| compound | case | method | remark | electron barrier (interface that the polarization points away from) [eV] | electron barrier (interface that the polarization points toward) [eV] | hole barrier (interface that the polarization points away from) [eV] | hole barrier (interface that the polarization points toward) [eV] |
|---|---|---|---|---|---|---|---|
| a shorted capacitor of wurtzite Al0.67Sc0.33N (0001) between Ni(111) electrodes | 8 cation planes thick, ordered alloy with zigzag chains of the rarer cation, fcc Ni strained to fit the film, abrupt single-domain model | PBEsol on r²SCAN+rVV10 geometries | the same calculation in HSE06 missed its lab check | 1.29 | 1.39 | 1.52 | 1.42 |
| short-circuited TiN(111)/Hf₀.₅Zr₀.₅O₂(001)/TiN(111) capacitor with a polar Pca2_1 film and Ti-terminated electrodes | 8 cation planes thick, ordered alloy, rock-salt TiN strained to fit the film, abrupt single-domain model, polarization counted from cubic fluorite, with 1/2 O added and 1/2 H added for each outermost cation at its top interface, polarized toward the top interface | RPBE on r²SCAN+rVV10 geometries | the same calculation in HSE06 missed its lab check | 0.84 | 0.93 | 3.33 | 3.25 |
| a shorted capacitor of wurtzite Al0.67Sc0.33N (0001) between Mo(110) electrodes | 8 cation planes thick, ordered alloy with zigzag chains of the rarer cation, bcc Mo strained to fit the film, abrupt single-domain model, with 1/3 H added for each outermost cation at its top interface, polarized away from the top interface | PBEsol with a finer k-mesh on r²SCAN+rVV10 geometries | the same calculation in HSE06 missed its lab check | 0.85 | 1.15 | 1.97 | 1.68 |
| zero-bias MIM junction of FE Hf₀.₅Zr₀.₅O₂(001) (Pca2_1) with W(110) on both sides | 8 cation planes thick, ordered alloy, bcc W strained to fit the film, single domain, polarization counted from cubic fluorite, with Ge in place of all the outermost cations at its top interface, polarized away from the top interface | RPBE on r²SCAN+rVV10 geometries | the same calculation in HSE06 missed its lab check; an interface reacted | 2.45 | 1.83 | 1.74 | 2.36 |
| ZrN/Ga₀.₆₇Sc₀.₃₃N/ZrN stack in short circuit ((0001)-oriented wurtzite film, Zr-terminated (111) electrodes) | single-domain film of 8 cation layers, zigzag-chain ordering of the minority cation, NaCl-type ZrN coherently strained to the film | PBEsol with a finer k-mesh on r²SCAN+rVV10 geometries | the same calculation in HSE06 missed its lab check; an interface reacted; carriers spilled into the film in r2SCAN+rVV10, so barriers and fields reflect a pinned band edge, not the interface | -0.02 | 1.09 | 3.04 | 1.94 |
| TiN/Al₀.₆₇Sc₀.₃₃N/TiN stack in short circuit ((0001)-oriented wurtzite film, Ti-terminated (111) electrodes) | 8 cation planes thick, ordered alloy with zigzag chains of the rarer cation, rock-salt TiN strained to fit the film, single domain, with Mg in place of all the outermost cations at its top interface, polarized toward the top interface | r²SCAN+rVV10 | the same calculation in HSE06 missed its lab check; the electrode is strained by up to 5.6%; an interface reacted | 0.53 | 1.24 | 2.71 | 2.01 |
| short-circuited RuO₂(100)/Hf₀.₅Zr₀.₅O₂(001)/RuO₂(100) capacitor with a polar Pca2_1 film and O-terminated electrodes | 8 cation planes thick, ordered alloy, rutile RuO2 strained to fit the film, abrupt single-domain model, polarization counted from cubic fluorite, with 1/2 H added for each outermost cation at its top interface, polarized away from the top interface | HSE06 band edges on the r²SCAN+rVV10 line-up | this method missed its lab check; sensitive to spin | 3.55 | 2.42 | 2.20 | 3.32 |
| short-circuited Al(001)/PbZr₀.₅Ti₀.₅O₃(001)/Al(001) capacitor with a tetragonal P4mm film | 16 cation planes thick, ending in (Zr,Ti)O2 below and PbO above, ordered alloy, fcc Al strained to fit the film, abrupt single-domain model, polarized toward the top interface | TASK on r²SCAN+rVV10 geometries | the same calculation in HSE06 missed its lab check; an electrode reconstructed; carriers spilled into the film in r2SCAN+rVV10, so barriers and fields reflect a pinned band edge, not the interface | -0.23 | 1.03 | 3.63 | 2.36 |
| short-circuited asymmetric capacitor of tetragonal PbTiO₃ (001) (P4mm) on SrRuO₃(001) with SrO termination, topped by Au(001) | 17 cation planes, TiO₂-terminated, cubic perovskite SrRuO₃ and fcc Au electrodes strained to the film, abrupt single-domain model, P down, away from the top interface | PBEsol on r²SCAN+rVV10 geometries | the same calculation in HSE06 missed its lab check; the top electrode is strained by up to 5.7%; sensitive to the k-mesh; carriers spilled into the film in r2SCAN+rVV10, so barriers and fields reflect a pinned band edge, not the interface | 0.78 | -0.34 | 0.83 | 1.95 |
| metal–ferroelectric–metal stack (Pca2_1 Hf₀.₅Zr₀.₅O₂ (001) film, HfN (001) electrodes, short-circuited) | single-domain ordered-alloy slab with 8 cation planes, rock-salt-structured HfN strained to match it, abrupt contacts, P = 0 for cubic fluorite | PBEsol on r²SCAN+rVV10 geometries | the same calculation in HSE06 missed its lab check; the film became distorted at an interface | 1.79 | 0.86 | 2.23 | 3.17 |
| a shorted capacitor of wurtzite Zn0.67Mg0.33O (0001) between Ni-ended NiAl(001) electrodes | 8 cation planes thick, ordered alloy with zigzag chains of the rarer cation, CsCl-type NiAl strained to fit the film, abrupt single-domain model | HSE06 band edges on the r²SCAN+rVV10 line-up | this method missed its lab check; a band edge is near the Fermi level in r2SCAN+rVV10, so carriers may spill into the film | 0.38 | 0.83 | 3.06 | 2.62 |
| zero-bias MIM junction of FE HfO₂(001) (Pca2_1) with Mo(110) on both sides | 8 cation planes thick, bcc Mo strained to fit the film, abrupt single-domain model, polarization counted from cubic fluorite, with 1 O removed for each outermost cation at its top interface, polarized toward the top interface | TASK on r²SCAN+rVV10 geometries | the same calculation in HSE06 missed its lab check | 2.14 | 0.85 | 3.64 | 4.93 |